Simulation summary

Formula, Space group, Case, Method, Remark, Result
B4C, Cm, interstitial Mn, r2SCAN with HSE06 band edges, a lower state may be missing, zero phonon line (electron capture at charge +1) 1.98 eV; relaxation energy (electron capture at charge +1) 0.18 eV; mean phonon energy (electron capture at charge +1) 88 meV; lower bound on the Huang Rhys factor (electron capture at charge +1) 2.1; classical barrier to nonradiative capture (electron capture at charge +1) 4.50 eV; emission width at 300 K (electron capture at charge +1) 0.31 eV
"anatase-type TiO₂ with 4 substitutional P and 1 vacancy, all on the Ti sublattice, per 12-formula-unit cell", -, "most stable configuration found, cell and ions fully relaxed, P1 symmetry, ideal anatase axes (a ≤ b), single-domain response at fixed strain, T = 0 K", r2SCAN+rVV10 with PBEsol's Born charges and ε∞, this method missed its lab check; the anatase cell is partly reconstructed, lowest principal static permittivity 15.6; middle principal static permittivity 19.4; highest principal static permittivity 26.9